Calculated properties

P-3m1 Sb2Te(0001) on I-42d CaGeN2(110) / r²SCAN+rVV10 with HSE06 band edges (remark: this method failed a lab check: a barrier's change between two metals on one substrate) / electron barrier 2.17 eV / hole barrier 1.84 eV
I4/mmm molybdenum disilicide (101) contact on P21/m vanadium pentoxide (001) / r²SCAN+rVV10 with HSE06 band edges (remark: this method failed a lab check: a barrier's change between two metals on one substrate) / electron barrier 0.303 eV / hole barrier 2.53 eV
P63/mmc AuSn(10-11) on P43212 ZnP2(001) / r²SCAN+rVV10 with HSE06 band edges (remark: this method failed a lab check: a barrier's change between two metals on one substrate) / electron barrier 1.10 eV / hole barrier 1.02 eV
P63/mmc Ti(10-11) on Ibam SiS2(010) / r²SCAN+rVV10 with HSE06 band edges (remark: this method failed a lab check: a barrier's change between two metals on one substrate) / electron barrier 1.78 eV / hole barrier 2.10 eV
osmium(0001)/Ca-ended orthorhombic perovskite-type calcium zirconate (010) interface / r²SCAN+rVV10 with HSE06 band edges / electron barrier 2.08 eV
P6/mmm scandium diboride (10-11) contact on P-3m1 CaCd2As2(0001) / r²SCAN+rVV10 with HSE06 band edges (remark: this method failed a lab check: a barrier's change between two metals on one substrate) / electron barrier 0.357 eV / hole barrier 0.548 eV
Pnma dicobalt silicide (101) contact on R-3m RbLaS2(0001) / r²SCAN+rVV10 with HSE06 band edges (remark: this method failed a lab check: a barrier's change between two metals on one substrate) / electron barrier 3.08 eV / hole barrier 0.348 eV
osmium on top of indium arsenide (001) / r²SCAN with HSE06 band edges (remark: this method failed a lab check: a barrier's change between two contacts on one III–V crystal; this method failed a lab check: a barrier's change between two nitrides or other such compounds on Si or Ge) / electron barrier -0.304 eV / hole barrier 0.553 eV
I4/mcm Ta2Ni(101) on Pbam PbZrO3(100) / r²SCAN+rVV10 with HSE06 band edges (remark: this method failed a lab check: a barrier's change between two metals on one substrate) / electron barrier 1.33 eV / hole barrier 2.21 eV
Pm-3m Sc3InN(100) contact on Pnma SrCaSn(100) / r²SCAN+rVV10 with HSE06 band edges (remark: this method failed a lab check: a barrier's change between two metals on one substrate) / electron barrier -0.0634 eV / hole barrier 0.683 eV
Fm-3m Co2MnAl(100) contact on R-3m Ca2PI(10-14) / r²SCAN+rVV10 with HSE06 band edges (remark: this method failed a lab check: a barrier's change between two metals on one substrate) / electron barrier 0.435 eV / hole barrier 1.89 eV
1L gallium selenide in contact with AuIn2(111) / r²SCAN+rVV10 with HSE06 band edges (remark: this method failed a lab check: a barrier's change between two contacts, against spectra) / electron barrier 0.762 eV / hole barrier 2.23 eV
Fm-3m niobium nitride (100) contact on P42/mnm magnesium fluoride (100) / r²SCAN+rVV10 with HSE06 band edges (remark: this method failed a lab check: a barrier's change between two metals on one substrate) / electron barrier 1.96 eV / hole barrier 7.67 eV
Fm-3m TiN(100) on P4/nmm SrHBr(001) / r²SCAN+rVV10 with HSE06 band edges (remark: this method failed a lab check: a barrier's change between two metals on one substrate) / electron barrier 0.454 eV / hole barrier 4.32 eV
Pm-3m LaCd(110) contact on Pnma calcium zirconate (100) / r²SCAN+rVV10 with HSE06 band edges (remark: this method failed a lab check: a barrier's change between two metals on one substrate) / electron barrier 0.554 eV / hole barrier 5.08 eV
Fm-3m titanium carbide (100) contact on F-43m indium phosphide (100) / r²SCAN+rVV10 with HSE06 band edges (remark: this method failed a lab check: a barrier's change between two metals on one substrate) / electron barrier 0.0662 eV / hole barrier 1.32 eV
titanium(0001)/orthorhombic perovskite-type lanthanum scandate (001) interface / r²SCAN+rVV10 with HSE06 band edges / electron barrier 1.09 eV
P63/mmc ruthenium(0001) contact on R-3m sodium azide (01-12) / r²SCAN+rVV10 with HSE06 band edges (remark: this method failed a lab check: a barrier's change between two metals on one substrate) / electron barrier 2.23 eV / hole barrier 3.01 eV
Pmmn CuTe(001) on F-43m GaP(110) / r²SCAN+rVV10 with HSE06 band edges (remark: this method failed a lab check: a barrier's change between two metals on one substrate) / electron barrier 1.44 eV / hole barrier 0.772 eV
tantalum carbide on top of silicon(001) / r²SCAN with HSE06 band edges (remark: this method failed a lab check: a barrier's change between two nitrides or other such compounds on Si or Ge) / electron barrier 0.386 eV / hole barrier 0.733 eV
1L α-In2Se3 (octahedral indium down) in contact with chromium(100) / r²SCAN+rVV10 with HSE06 band edges (remark: the sheet didn't stay whole; this method failed a lab check: a barrier's change between two contacts, against spectra) / electron barrier 0.241 eV / hole barrier 1.30 eV
Pm-3m YPd3(100) contact on P-42m AgIn5Se8(001) / r²SCAN+rVV10 with HSE06 band edges (remark: this method failed a lab check: a barrier's change between two metals on one substrate) / electron barrier 0.542 eV / hole barrier 0.639 eV
P63/mmc dysprosium(10-10) contact on Pnna GeAsSe(001) / r²SCAN+rVV10 with HSE06 band edges (remark: this method failed a lab check: a barrier's change between two metals on one substrate; 4f levels left out) / electron barrier 1.25 eV / hole barrier 1.03 eV
Pm-3m LuMg(100) contact on I-43d Sc4C3(100), coincidence cell 2 / r²SCAN+rVV10 with HSE06 band edges (remark: this method failed a lab check: a barrier's change between two metals on one substrate) / electron barrier 0.359 eV / hole barrier 0.610 eV
Fm-3m platinum(110) contact on Pbam red lead (100) / r²SCAN+rVV10 with HSE06 band edges (remark: this method failed a lab check: a barrier's change between two metals on one substrate) / electron barrier 0.426 eV / hole barrier 1.32 eV
Fm-3m YH2(111) on P42/nmc HfO2(101) / r²SCAN+rVV10 with HSE06 band edges (remark: this method failed a lab check: a barrier's change between two metals on one substrate) / electron barrier 1.51 eV / hole barrier 4.80 eV
P63/mmc Cr2AlC(10-10) on P-4m2 CdZnTe2(100) [zincblende (110)] / r²SCAN+rVV10 with HSE06 band edges (remark: this method failed a lab check: a barrier's change between two metals on one substrate) / electron barrier 0.609 eV / hole barrier 0.920 eV
Im-3m vanadium(100) contact on Pm-3m strontium zirconate (100) / r²SCAN+rVV10 with HSE06 band edges (remark: this method failed a lab check: a barrier's change between two metals on one substrate) / electron barrier 1.38 eV / hole barrier 3.46 eV
P42/mnm molybdenum dioxide (100) contact on Fm-3m hafnium oxide (110) / r²SCAN+rVV10 with HSE06 band edges (remark: this method failed a lab check: a barrier's change between two metals on one substrate) / electron barrier 2.60 eV / hole barrier 2.84 eV
bismuth(0001)/rock salt-type magnesium oxide (001) interface / r²SCAN+rVV10 with HSE06 band edges / electron barrier 4.11 eV
I4/mmm La2BiO2(101) contact on F-43m indium phosphide (110) / r²SCAN+rVV10 with HSE06 band edges (remark: this method failed a lab check: a barrier's change between two metals on one substrate) / electron barrier 0.747 eV / hole barrier 0.634 eV
Pnma nickel germanide (001) contact on I-42m copper cadmium tin sulfide (001) / r²SCAN+rVV10 with HSE06 band edges (remark: this method failed a lab check: a barrier's change between two metals on one substrate) / electron barrier 0.206 eV / hole barrier 0.864 eV